With r2SCAN+U shifted to the HSE06 gap, we obtain for Li2CrCl4 [C2/m] a threshold energy for direct absorption of 1 per micrometer of 3.35 eV, a theoretical E_onset − Eg of 0.08 eV, a threshold energy for direct absorption of 10 per micrometer of 6.32 eV, an α_dir(589 nm) of 0.00 per μm and a η_max of an ideal 0.5 μm thick solar cell (direct transitions only) of 1.4 %.